Simulation summary

Formula  Symmetry  Case  Theory  Remark  Result
YGa$_{3}$  #12  -  r2SCAN meta-GGA  -  density of states within about 0.4 eV of the Fermi level 0.305 states/eV per atom
CdSn$_{5}$Se$_{6}$  #12  Se$_\text{Sn}$ (q = 0) center (site 3 of 3), 36-atom supercell, referenced to the pure elements  MS-PBEl  doubtful: it includes the strain energy of another functional's geometry  formation energy 1.0 eV
magnesium cyanamide  #122  (110) facet, 12.6 Å thick  CHGNet 0.3.0 (machine-learned potential)  doubtful: the cells may differ in a second way, such as a distortion that only some of them made, so their differences needn't come from the stated change  surface energy 0.3 J/m²
Mo$_{12}$Rh$_{3}$Pb  #202  -  DFT (PBEsol)  -  formation energy 0.1 eV per atom
HfTi$_{3}$C$_{2}$N$_{2}$  #166  S$_\text{N}$ center, site fraction 1/8  HSE06 hybrid DFT  -  density of states within about 0.4 eV of the Fermi level 0.221 states/eV per atom
Ti$_{8}$Al$_{7}$Ge  #74  widely separated impurity pair  r2SCAN meta-GGA  -  density of states within about 0.4 eV of the Fermi level 0.740 states/eV per atom; interaction energy of the pair (negative for attraction) 0.051 eV
Ba$_{2}$IrCu  #160  Pt$_\text{Cu}$ center, site fraction 1/7  r²SCAN+SOC  -  density of states within about 0.4 eV of the Fermi level 0.652 states/eV per atom
CsCaSbCl$_{6}$  #149  O$_\text{i}$ (q = 0) center, 27-atom supercell, referenced to the pure elements  SCAN  doubtful: it includes the strain energy of another functional's geometry  formation energy 0.4 eV